{"formula": "C40 CrSi2", "sg": "P6222, #180", "case": "Be substitutional on Si, 1 out of 18", "xc": "r2SCAN meta-GGA", "total spin moment per cell [μB]": 1.966, "maximum site-projected spin moment [μB]": 0.497}
{"formula": "cadmium chloride (CdCl2)", "sg": "R-3m, #166", "case": "atomically thin sheet, layer count 3", "xc": "DFT-LDA", "electron affinity [eV]": 4.72}
{"formula": "Mg3Au2In intermetallic", "sg": "P4/mmm, #123", "xc": "r2SCAN meta-GGA", "lattice parameter a [Å]": 3.266, "cell parameter along the c axis [Å]": 10.87, "ρ_calc [g/cm³]": 8.327, "average nearest-neighbor distance [Å]": 2.873, "separation of the closest pair of atoms [Å]": 2.803}
{"formula": "magnesium lead sulfide (MgPb3S4)", "sg": "R-3m, #166", "xc": "DFT (PBEsol)", "elastic tensor component C33 [GPa]": 99.52, "elastic tensor component C44 [GPa]": 46.60, "Hill-averaged Poisson ratio": 0.286, "longitudinal acoustic velocity (polycrystalline average) [km s⁻¹]": 3.956, "S-wave velocity of the polycrystalline material [km s⁻¹]": 2.165, "Debye temperature derived from elastic moduli [K]": 250.5}
{"formula": "Sr2CoZnO2Se2", "sg": "Cm, #8", "case": "neutral missing Se atom (next to 3 Co), supercell of 32 atoms", "xc": "r²SCAN0", "remark": "doubtful: the cell, or its vacuum, may be too small for this result", "calculated widest gap in the density of states around E_F [eV]": 2.404, "calculated energy separation between the highest filled and lowest empty states [eV]": 2.404}
{"formula": "rubidium potassium technetium oxide (Rb2KTcO4)", "sg": "I-4, #82", "case": "(100) surface, 6.3 Å thick", "xc": "HSE06 hybrid DFT", "electron affinity [eV]": 1.48}
{"formula": "Mn5Co intermetallic", "sg": "Cmmm, #65", "case": "(100) surface, 7.0 Å thick", "xc": "SOGGA", "remark": "doubtful: it includes the strain energy of another functional's geometry", "surface energy per unit area [J m-2]": 3.54}
{"formula": "lanthanum telluride (La4Te7)", "sg": "Cmm2, #35", "case": "neutral missing Te atom (6-fold site), in the lanthanum-rich limit, using a cell of 33 atoms", "xc": "DFT (PBEsol)", "remark": "doubtful: it relaxed to a cell whose proportions differ from the given one's by over 8%", "E_form [eV]": -0.81}
{"formula": "NdPdPb2 intermetallic", "sg": "Cmcm, #63", "xc": "DFT (PBEsol)", "formation energy per atom [eV per atom]": -0.43}
{"formula": "ScPdCuSn intermetallic", "sg": "F-43m, #216", "case": "(110) surface, 6.8 Å thick", "xc": "HSEsol", "mean density of states in a window of roughly ±0.2 eV centred on E_F [states/eV per atom]": 0.537}
{"formula": "SrZn2InGa intermetallic", "sg": "Imm2, #44", "xc": "HSE06 hybrid DFT", "mean density of states in a window of roughly ±0.2 eV centred on E_F [states/eV per atom]": 0.295}
{"formula": "Sc6BiSe3", "sg": "P21/m", "case": "(100) surface, 10.0 Å film", "xc": "HSE12s", "mean density of states in a window of roughly ±0.2 eV centred on E_F [states/eV per atom]": 0.562}